Calculated properties

Crystal	Symmetry	Functional	Remark	Result
SrZrO₂Se	P4mm, no. 99	RPA@r2SCAN	-	energy of formation -3.0 eV/atom
Cs2CdCl2Br2	I4/mmm	DFT (LDA)	without LO-TO splitting	top optical phonon 246 cm-1
ordered HgS₀.₇₅Te₀.₂₅	Pmn2₁, no. 31	DFT-PBEsol	-	shear modulus (Hill average) 14.30 GPa; Young's modulus (Hill average) 39.42 GPa; Poisson's ratio (Hill average) 0.378; longitudinal speed of sound in a polycrystal 3.066 km/s; transverse speed of sound in a polycrystal 1.357 km/s; elastic Debye temperature 151.2 K
CaYAgS3	C2/m	DFT-r2SCAN	-	energy of formation -1.8 eV/atom